DFT results

| compound | case | method | remark | result |
|---|---|---|---|---|
| interfacial sulfur impurity on silicon lattice sites, WSi2(110) on Si(001) | 1.12×10¹⁴ cm⁻² | r2SCAN | an idealized interface; this method failed its lab check | relative energy when substituting for Si in the bulk-like region of Si (main interface site = 0) 2.28 eV; energy at the substitutional site in the seventh Si atomic layer relative to the main interface site 2.06 eV; energy change on moving the impurity from the main interface site to a substitutional site in the third atomic layer of Si 0.66 eV; ΔE (substituting for Si in Si atomic layer 2, relative to the main interface site) 0.51 eV; ΔE vs. main interface site (Si site, atomic layer 1 of Si) 0.13 eV; energy on the Si site in the first atomic layer of WSi2 relative to the main interface site 0.00 eV |
| Mg in place of Ge or Si at the interface of Si0.75Ge0.25 on Si(110) | 1.19×10¹⁴ per cm² | r2SCAN | another sort of site lies lower; the alloy is an ordered stand-in | relative energy when substituting for Si in the bulk-like region of Si (main interface site = 0) 0.20 eV; relative energy of an interstitial in bulk silicon (main interface site as zero) -0.03 eV; substitutional impurity energy in the fifth atomic plane of silicon, referenced to the principal interfacial site 0.20 eV; energy change on moving the impurity from the main interface site to a substitutional site in the third atomic layer of Si 0.18 eV; relative energy of the interface interstitial (main interface site as zero) -0.02 eV; ΔE vs. main interface site (Si site, atomic layer 1 of Si) 0.03 eV |
| lanthanum substitution for cobalt at the CoSi2(001)/Si0.5Ge0.5(001) interface | 1.62×10¹⁴ cm⁻² | HSE06 | another sort of site lies lower; the contact is strongly strained; a lone dopant may differ; an idealized interface; the same calculation in r2SCAN failed its lab check | energy difference between the Ge-substitutional interface site and the main interface site (former minus latter) -1.37 eV; energy difference between the Co-substitutional interface site and the main interface site (former minus latter) 0.00 eV; relative energy (Co site in bulk-like CoSi2 vs. main interface site) 2.56 eV |
| magnesium substituted for germanium or silicon at the interface of Si0.5Ge0.5 grown on Si(110) | 1.19×10¹⁴ cm⁻² | r2SCAN | another sort of site lies lower; the alloy is an ordered stand-in | relative energy when substituting for Si in the bulk-like region of Si (main interface site = 0) 0.46 eV; relative energy of an interstitial in bulk silicon (main interface site as zero) 0.24 eV; substitutional impurity energy in the fifth atomic plane of silicon, referenced to the principal interfacial site 0.46 eV; energy change on moving the impurity from the main interface site to a substitutional site in the third atomic layer of Si 0.43 eV; ΔE vs. main interface site (Si site, atomic layer 1 of Si) 0.24 eV; energy on the Ge site in the first atomic layer of Si0.5Ge0.5 relative to the main interface site 0.06 eV |
| InAs on (001) GaSb with Mg substitution for Ga at the interface | 1.33×10¹⁴ cm⁻² | HSE06 | - | relative energy (Ga site in bulk-like GaSb vs. main interface site) 0.05 eV; energy on the Ga site in the fourth atomic layer of GaSb relative to the main interface site 0.04 eV; E(Ga site, 2nd GaSb atomic layer) − E(main interface site) 0.00 eV |
| Be-for-Ga substitution at the Pd/GaN interface, Pd(001) on GaN(0001) | 1.42×10¹⁴ cm⁻² | HSE06 | a lone dopant may differ; an idealized interface; the same calculation in r2SCAN failed its lab check on Si and Ge | relative energy (Ga site in bulk-like GaN vs. main interface site) 1.06 eV; energy of the impurity replacing Ga in the third atomic layer of GaN with respect to the main interface site 0.29 eV; energy on the Ga site in the first atomic layer of GaN relative to the main interface site 0.00 eV |
| Mg in place of Al, Ga or In at the interface of In0.5Al0.5P on In0.5Ga0.5P(001) | 1.55×10¹⁴ per cm² | r2SCAN | - | relative energy (In site in bulk-like In0.5Ga0.5P vs. main interface site) 0.10 eV; relative energy (Ga site in bulk-like In0.5Ga0.5P vs. main interface site) -0.04 eV; relative energy when substituting for Ga in the 8th In0.5Ga0.5P atomic layer (main interface site = 0) -0.03 eV; energy on the In site in the fourth atomic layer of In0.5Ga0.5P relative to the main interface site 0.13 eV; energy on the Ga site in the fourth atomic layer of In0.5Ga0.5P relative to the main interface site 0.00 eV; E(Ga site, 2nd In0.5Ga0.5P atomic layer) − E(main interface site) 0.01 eV |
| Sb in place of Si at the interface of Ti5Si3(10-11) on Si(001) | 1.69×10¹⁴ per cm² | r2SCAN | the contact is strongly strained; an idealized interface; this method failed its lab check | relative energy when substituting for Si in the bulk-like region of Si (main interface site = 0) 0.64 eV; energy at the substitutional site in the seventh Si atomic layer relative to the main interface site 0.58 eV; energy change on moving the impurity from the main interface site to a substitutional site in the third atomic layer of Si 0.05 eV; ΔE (substituting for Si in Si atomic layer 2, relative to the main interface site) 0.17 eV; ΔE vs. main interface site (Si site, atomic layer 1 of Si) 0.00 eV; E(Si site, 2nd Ti5Si3 atomic layer) − E(main interface site) 0.16 eV |
| Pd in place of Ni at the interface of NiSi(001) on Si(001) | 1.12×10¹⁴ per cm² | r2SCAN | the contact is strongly strained; an idealized interface; this method failed its lab check | relative energy of an interstitial in bulk silicon (main interface site as zero) 1.94 eV; ΔE vs. main interface site (Si site, atomic layer 1 of Si) 0.03 eV; energy of the impurity replacing Ni in the third atomic layer of NiSi with respect to the main interface site 0.15 eV; energy on the Ni site in the fourth atomic layer of NiSi relative to the main interface site 0.00 eV; relative energy (Ni site in bulk-like NiSi vs. main interface site) 0.35 eV |
| substitutional Pb on Ge or Si sites at the Ge/Si0.25Ge0.75(001) interface | 1.59×10¹⁴ cm⁻² | r2SCAN | the alloy is an ordered stand-in | relative energy (Ge site in bulk-like Si0.25Ge0.75 vs. main interface site) 0.04 eV; relative energy (Si site in bulk-like Si0.25Ge0.75 vs. main interface site) 0.03 eV; ΔE (replacing Si in Si0.25Ge0.75 atomic layer 6, with respect to the main interface site) 0.03 eV; energy of the impurity replacing Ge in the third atomic layer of Si0.25Ge0.75 with respect to the main interface site 0.03 eV; E(Ge site, 2nd Si0.25Ge0.75 atomic layer) − E(main interface site) 0.02 eV; energy on the Ge site in the first atomic layer of Si0.25Ge0.75 relative to the main interface site 0.04 eV |
| W-for-Ni substitution at the NiSi2/Si interface, NiSi2(110) ∥ Si(110) | 1.59×10¹⁴ cm⁻² | r2SCAN | another sort of site lies lower; a nearly equal site gives another shift; an idealized interface; this method failed its lab check | relative energy of an interstitial in bulk silicon (main interface site as zero) 2.12 eV; energy on the Ni site in the first atomic layer of NiSi2 relative to the main interface site 0.10 eV; energy on the Si site in the first atomic layer of NiSi2 relative to the main interface site -0.35 eV; relative energy of the interface interstitial (main interface site as zero) -0.36 eV; E(Ni site, 2nd NiSi2 atomic layer) − E(main interface site) 0.00 eV; relative energy (Ni site in bulk-like NiSi2 vs. main interface site) -0.24 eV |
| WSi2(110)/Si(111) interface with Y substituted for W | 1.95×10¹⁴ cm⁻² | HSE06 | the contact is strongly strained; a lone dopant may differ; an idealized interface; the same calculation in r2SCAN failed its lab check | E(W site, 2nd WSi2 atomic layer) − E(main interface site) 0.00 eV; relative energy (W site in bulk-like WSi2 vs. main interface site) 2.00 eV |
| As_Si at the C54-TiSi2(311)/Si(111) interface | 1.3×10¹⁴ cm⁻² | r2SCAN | the contact is strongly strained; an idealized interface; this method failed its lab check | relative energy when substituting for Si in the bulk-like region of Si (main interface site = 0) 0.80 eV; energy at the substitutional site in the sixth Si atomic layer relative to the main interface site 0.73 eV; energy change on moving the impurity from the main interface site to a substitutional site in the third atomic layer of Si 0.47 eV; ΔE vs. main interface site (Si site, atomic layer 1 of Si) 0.11 eV; total-energy difference for the dopant on an Si site in the first atomic plane of C54-phase TiSi2, referenced to the main interface site 0.00 eV; substitutional impurity energy on the Si site in bulk C54-TiSi2, relative to the main interface site 0.19 eV |
| SiO2/Si(110):F_i, abrupt interface | 1.59×10¹⁴ cm⁻² | r2SCAN | another sort of site lies lower; energies inside the insulator are largely the cost of charging the slab; an idealized interface; this method failed its lab check | relative energy of an interstitial in bulk silicon (main interface site as zero) 1.22 eV; relative energy of the interface interstitial (main interface site as zero) 0.00 eV; energy difference between the O-substitutional interface site and the main interface site (former minus latter) -1.31 eV; energy of an interstitial in bulk SiO2 relative to the main interface site 2.31 eV; relative energy (O site in bulk-like SiO2 vs. main interface site) 1.85 eV |
| NiSi(010)/Si(001) interface with Zr substituted for Ni | 1.69×10¹⁴ cm⁻² | r2SCAN | another sort of site lies lower; a nearly equal site gives another shift; a lone dopant may differ; an idealized interface; this method failed its lab check | relative energy of an interstitial in bulk silicon (main interface site as zero) 3.02 eV; E(Ni site, 2nd NiSi atomic layer) − E(main interface site) 0.02 eV; energy of the impurity replacing Ni in the third atomic layer of NiSi with respect to the main interface site 0.00 eV; energy of the impurity replacing Si in the third atomic layer of NiSi with respect to the main interface site -0.39 eV; relative energy (Ni site in bulk-like NiSi vs. main interface site) 1.72 eV; relative energy (Si site in bulk-like NiSi vs. main interface site) 0.64 eV |
| Zn in place of Ga or In at the interface of TiN(001) on In0.5Ga0.5As(001) | 1.44×10¹⁴ per cm² | r2SCAN | an idealized interface; this method failed its lab check on Si and Ge | E(In site, 2nd In0.5Ga0.5As atomic layer) − E(main interface site) 0.13 eV |